{"compound": "Zn2SnO4 (P4122) with Zr/(Zr+Zn) = 3.12% (7.7×10²⁰ cm⁻³)", "system": "ordered array of neutral impurities, 6 nearest-neighbor O, pure host's r2SCAN lattice, local symmetry 2, spin-orbit coupling neglected", "method": "TASK on r2SCAN geometries", "remark": "not checked against measurements; another form is close in energy, and other methods may prefer it", "electron–dopant scattering potential (rms matrix element × cell volume) for states 0.63 Å⁻¹ apart and 1.11 eV from the band edge [eV Å³]": 67}
{"compound": "Ge (Fd-3m) with Pb on 0.781% of the Ge sites (3.4×10²⁰ cm⁻³)", "system": "periodic array of neutral dopants, at the undoped r2SCAN lattice, no spin-orbit coupling, conduction band edge taken at L", "method": "TASK on r2SCAN geometries", "remark": "not checked against measurements", "electron–dopant scattering potential (rms matrix element × cell volume) for states 0.96 Å⁻¹ apart and 0.02 eV from the band edge [eV Å³]": 38}
{"compound": "P63mc GaN containing 1.2×10²¹ cm⁻³ of Al_Ga substitutional defects (2.78% of Ga sites)", "system": "periodic dopants in the neutral charge state, lattice vectors of the r2SCAN-relaxed undoped host, spin-orbit effects omitted", "method": "DFT-r2SCAN", "remark": "not checked against measurements", "electron–dopant scattering potential (rms matrix element × cell volume) for states 0.61 Å⁻¹ apart and 1.21 eV from the band edge [eV Å³]": 18}
{"compound": "ZnO (P63mc) with Mn on 2.78% of the Zn sites (1.2×10²¹ cm⁻³)", "system": "periodic array of neutral dopants, at the undoped r2SCAN lattice, no spin-orbit coupling", "method": "LAK on r2SCAN geometries", "remark": "not checked against measurements", "electron–dopant scattering potential (rms matrix element × cell volume) for states 0.60 Å⁻¹ apart and 1.05 eV from the band edge [eV Å³]": 23}
{"compound": "sulfur-doped AlAs (F-43m) with a dopant concentration of 3.4×10²⁰ atoms/cm³ (1.56% of the arsenic replaced)", "system": "periodic dopants in the neutral charge state, lattice vectors of the r2SCAN-relaxed undoped host, spin-orbit effects omitted", "method": "DFT-r2SCAN", "remark": "not checked against measurements", "electron–dopant scattering potential (rms matrix element × cell volume) for states 1.11 Å⁻¹ apart and 0.00 eV from the band edge [eV Å³]": 53}
{"compound": "sulfur-doped AlP (F-43m) with a dopant concentration of 3.8×10²⁰ atoms/cm³ (1.56% of the phosphorus replaced)", "system": "periodic dopants in the neutral charge state, lattice vectors of the r2SCAN-relaxed undoped host, spin-orbit effects omitted", "method": "DFT-r2SCAN", "remark": "not checked against measurements", "electron–dopant scattering potential (rms matrix element × cell volume) for states 1.15 Å⁻¹ apart and 0.00 eV from the band edge [eV Å³]": 65}